We ran r²SCAN on CaPt2Cd (Fm-3m) and found that its mean Fermi velocity is 7.163 10⁵ m/s.
When Ru2PtNi (P3m1) (-1.5% equibiaxial strain in (0001), other strain components zero) is calculated with LDA, the mean Fermi velocity is 3.286 10⁵ m/s.
When simple cubic Sb is calculated with PBEsol, the mean Fermi velocity is 15.85 10⁵ m/s.
When CoNiPBr (P3m1) is calculated with LDA, the mean Fermi velocity is 2.615 10⁵ m/s and the largest spin moment on one atom is 1.748 μB.